Simulation summary

Compound; Symmetry; Case; Functional; Magnetic moment per atom [μB/atom]
MnFeGa2F10; C2/m, No. 12; biaxially strained by +3% in the (001) plane, cell otherwise fixed; DFT (PBE); 0.64
Fe3AuAlB7; Pm, No. 6; -; DFT (PBEsol); 0.01
NiAgCu2; R-3m, No. 166; -; DFT (PBE); 0.04
Ca4Cr6CoO16; I-4m2, No. 119; -; PBE+U; 0.18
FeVAlO4; Imma, No. 74; -; DFT (r2SCAN); 0.29
Fe2Pd; I4/mmm, No. 139; -; PW91; 1.90
KMnBi; P4/nmm, No. 129; -; DFT (r2SCAN); 0.00
EuCo2Si2; I4/mmm, No. 139; -; DFT (PBE); 1.36
Sr2ZrRuO6; I4/m, No. 87; -; optB88-vdW; 0.20
PdNi; C2/m, No. 12; -; DFT (PBEsol); 0.53
NaScMn4As4; C2/m, No. 12; under biaxial strain of +1% in the (010) plane; DFT (PBE); 0.76
SnReS3Se; P3m1; -; rev-vdW-DF2; 0.14
YCrO3; R-3c; -1.5% biaxial strain in the (0001) plane, other dimensions held; DFT (LDA); 0.00
NiAs-type MnSe; -; uniaxial strain ε = +1% along [1-100]; DFT (LDA); 0.00
CdMg2CuO4; Pm, No. 6; -; DFT (r2SCAN); 0.12
Ca2FeO3Cl; -; atomically thin sheet; DFT (PBEsol); 0.60
WVS2Te2; P-6m2, No. 187; -; DFT (PBEsol); 0.15
MnFePtNi; Pmm2; -1.5% biaxial strain in the (001) plane, other dimensions held; DFT (PBE); 0.00
rutile-type VF2; -; -; WC+U; 1.00
TaVO4; P-42_1m, No. 113; using the TaNbO4 cell parameters; DFT (PBEsol); 0.33
SbFeO2F2; C2/c, No. 15; P = 8 GPa; WC; 0.00
FePtPdNi; Pmmm, No. 47; under biaxial strain of +0.75% in the (010) plane; DFT (LDA); 1.13
SrCoTeO2; P4/mmm, No. 123; -; DFT (PBE); 0.00
perovskite SrVO3; -; under biaxial strain of +1% in the (111) plane; WC; 0.00